r²SCAN+U run on Li2MgMnF6 (space group R3) finished: theoretical band gap = 4.8 eV
r²SCAN run on BaAu₆Zn₁₂ (space group #166) finished: DOS(EF) (with SOC) = 0.27 per eV per atom
HSE06 run on C₁₂H₁₆N₃O₂ (space group #15) finished: theoretical direct band gap = 2.93 eV
r²SCAN+U run on Cr₂UTcO₈ (space group #65) finished: absolute local spin moment on Cr including SOC = 2.41 μB, absolute local spin moment on Tc including SOC = 0.65 μB
r²SCAN run on Cs3SrNp2O9 (space group P-3m1) finished: first-neighbor distance r(Np–O) = 1.97 Å, first-neighbor distance r(Sr–O) = 2.55 Å, first-neighbor distance r(Cs–O) = 3.10 Å
r²SCAN run on MgAg₂Zn₂ (space group #12) finished: reflectance at 450 nm = 76 %, reflectance at 550 nm = 73 %, reflectance at 633 nm = 72 %, reflectance at 650 nm = 72 %
r²SCAN run on Ti3Mn2Au (space group P4/mmm) finished: theoretical band gap = 0.0 eV
r²SCAN run on Rb(O₂)₂ (space group #64) finished: formation energy from the elements = -0.6 eV/atom
r²SCAN run on TlCuF₅ (space group #15) finished: first-neighbor distance r(Cu–F) = 1.90 Å, first-neighbor distance r(Tl–F) = 2.03 Å
HSE06 run on C7H3N2O6Rb (space group C2/c) finished: theoretical band gap = 3.3 eV
r²SCAN+rVV10 run on Ba₂Sr₄As₃F₂ (space group #139) finished: reflectance at 450 nm = 31 %, reflectance at 550 nm = 25 %, reflectance at 633 nm = 23 %, reflectance at 650 nm = 22 %
r²SCAN run on Nb₃VC₂As₂ (space group #156) finished: rigidity modulus = 129 GPa, elastic modulus = 322 GPa, Poisson ratio (ν) = 0.25, crystallographic density Dx = 7.61 g/cm3, bulk modulus (K) = 213 GPa, universal anisotropy = 0.33